First-principles data

## β-phase Si3N4 (0001) surface with areal densities of 6.0 NH2/nm² and 6.0 NH/nm², band of the symmetric N-H stretch of weakly hydrogen-bonded NH2 bonded to Si (one mode per cell) at the reacting site after the step N-H* + N-Hf(NH2)3* → (N)2Hf(NH2)2* + NH3 (earlier: HfCl4 binds at N-H and loses Cl as HCl, then NH3 replaces the grafted group's Cl with NH2, releasing HCl (three times)), simulation cell of 1.5 nm²
rev-vdW-DF2 results
remark: the product may have lower forms
mean internuclear distance r of the bonds taking part in the stretch: 1.020 Å